DFT results

| Crystal | Space group | System | Functional | Remark | Result |
|---|---|---|---|---|---|
| barium trisulfide | P2$_1$2$_1$2, orthorhombic | - | r²SCAN with spin–orbit coupling | The undoped crystal's own electrons and holes change the coefficient by 10 μV/K or more up to 10¹⁸ per cm³ at 900 K, and the second set's often at heavier doping and lower temperature too. Those values hang on the gap, and on giving electrons and holes the same relaxation time. r2SCAN usually makes a gap too narrow. HSE06 gives these bands a gap of 1.98 eV | undoped conductivity over relaxation time (600 K) 5.1e-05 ×10¹⁸ per Ω m s |
| zinc beryllium selenide Zn$_3$BeSe$_4$ | P$\bar{4}$3m, cubic | $\mathrm{Zn_{i}}$ | r²SCAN with HSE06 band edges | - | transition level below conduction band (+2/0) 0.88 eV; transition level above valence band (0/-2) 2.98 eV; transition level below conduction band (0/-2) 0.01 eV |
| double perovskite La$_2$MgRhO$_6$ | - | - | r²SCAN shifted to the HSE06 gap | - | refractive index at 589 nm 0.85 |
| a-Sb$_{22}$Ge$_{12}$S$_{44.2}$Se$_{21.8}$ | - | - | DFT-HSE06 | a learned potential made the glass | calculated gap without tail states 2.656 eV |
| γ-tungsten trioxide | - | $\mathrm{Cu_{i}}$ | r²SCAN with HSE06 band edges | further charges may be stable | transition level below conduction band (+2/+1) 0.46 eV |
| C36H22F10 | P-1 | - | r²SCAN+rVV10 shifted to the HSE06 gap | - | refractive index at 589 nm 2.68 |
| bismuth triiodide | P$\bar{3}$1m, trigonal | $\mathrm{Gd_{Bi}}$, in equilibrium with the phases into which the crystal would decompose | r²SCAN+rVV10 with HSE06 band edges | - | formation energy with Fermi level in mid gap 0.04 eV |
| Ho-Rh-Bi compound Ho$_6$RhBi$_2$ | P$\bar{6}$2m, hexagonal | - | r²SCAN+rVV10 | - | energy above hull 10 meV/atom |
| MgTe$_2$O$_5$ | Pbcn, orthorhombic | $\mathrm{Mg_{i}}$ | r²SCAN with HSE06 band edges | further charges may be stable | zero phonon line (hole capture at charge +1) 1.93 eV |
| PdGeS$_3$ | C2/m, monoclinic | - | r²SCAN with spin–orbit coupling | The undoped crystal's own electrons and holes change the coefficient by 10 μV/K or more up to 10¹⁸ per cm³ at 900 K, and the second set's often at heavier doping and lower temperature too. Those values hang on the gap, and on giving electrons and holes the same relaxation time. r2SCAN usually makes a gap too narrow. HSE06 gives these bands a gap of 2.22 eV | undoped Seebeck coefficient (600 K) -555 μV/K |
| SrLaAuSe$_2$S | Cmcm, orthorhombic | - | r²SCAN+rVV10 | - | field gradient Vzz (Au) -7.57 ×10²¹ V/m²; field gradient's asymmetry (Au) 0.90; quadrupole coupling size (Au) 100 MHz; highest NQR line (Au) 56.4 MHz |
| chromium titanium sulfide CrTiS$_4$ | C2/m, monoclinic | - | r²SCAN with spin–orbit coupling | - | orbital moments (spins along [0.72 0 1], Cr) -0.024 μB; orbital moments (spins along b, Cr) -0.018 μB |